Calculated properties

NaPrTe$_{2}$ (Fd$\bar{3}$m) | HSE06 hybrid DFT (remark: 4f levels left out) | computed E$_{gap}$ 1.62 eV
AuIn2 (Fm-3m) | r2SCAN meta-GGA | computed E$_{gap}$ 0.00 eV; vs lab value: band gap 0 eV (a metal, no gap)